DFT results

When a Zn atom (neighbours O at 1.93, 1.95, 1.98 and 2.03 Å; H at 1.80 Å; nearest metal Ga at 2.74 Å; 1.8 Å from the defect) at interstitial H (charge 0; as H on metal; nearest metals Zn at 1.8 Å, Ga at 2.5 Å, Ga at 2.6 Å, Ga at 2.8 Å and Zn at 2.9 Å) in InGaZnO₄ in the amorphous phase is calculated with HSE06 on r²SCAN geometries (remark: a learned potential made the glass; the structure isn't a minimum in HSE06; the isotropic part lacks core polarization; this form is never the stable one in HSE06), the isotropic ⁶⁷Zn hyperfine coupling constant is -40.3 MHz, the ⁶⁷Zn HFC tensor principal value of least magnitude is -24.2 MHz, the principal value of A(⁶⁷Zn) with the second-largest magnitude is -43.1 MHz and the ⁶⁷Zn HFC tensor principal value of greatest magnitude is -53.5 MHz.